{"compound": "Na6SiWO8", "space_group": "P2", "system": "-1% biaxial strain in the (100) plane", "method": "GGA-PBEsol", "energy relative to the unstrained cell [meV/atom]": 1.030, "mean in-plane stress, positive in tension [GPa]": -1.433}
{"compound": "InGa3O6", "space_group": "Cm", "system": "-2% uniaxial strain along [100]", "method": "vdW-DF2", "energy relative to the unstrained cell [meV/atom]": 1.875, "uniaxial stress, positive in tension [GPa]": -2.178}
{"compound": "Pt3Ni3Sn2", "space_group": "No. 115", "system": "-2.4% uniaxial strain along [110], other dimensions held", "method": "GGA-PBEsol", "energy relative to the unstrained cell [meV/atom]": 9.798, "uniaxial stress, positive in tension [GPa]": -8.992}
{"compound": "SnSi2CGe2", "space_group": "Imm2", "system": "+1.6% uniaxial strain along [010]", "method": "PET-OMAD-S (machine-learned potential)", "energy relative to the unstrained cell [meV/atom]": 2.139, "uniaxial stress, positive in tension [GPa]": 2.281}
{"compound": "NaLaTi2O6", "space_group": "No. 121", "system": "+2.4% biaxial strain in the (100) plane, other dimensions held", "method": "GGA-PBEsol", "energy relative to the unstrained cell [meV/atom]": 17.27, "mean in-plane stress, positive in tension [GPa]": 9.609}
{"compound": "ilmenite LiNbO3", "system": "-2.4% biaxial strain in the (0001) plane", "method": "GGA-PBE", "energy relative to the unstrained cell [meV/atom]": 12.87, "mean in-plane stress, positive in tension [GPa]": -7.274}
{"compound": "GeTi3O8", "space_group": "No. 149", "system": "-4.5% uniaxial strain along [0001], other dimensions held", "method": "PET-OMat-S+D3(BJ) (machine-learned potential)", "energy relative to the unstrained cell [meV/atom]": 11.81, "uniaxial stress, positive in tension [GPa]": -3.756}
{"compound": "hcp Ag", "space_group": "No. 194", "system": "+1.5% biaxial strain in the (0001) plane", "method": "EAM (force field)", "energy relative to the unstrained cell [meV/atom]": 4.359, "mean in-plane stress, positive in tension [GPa]": 2.609}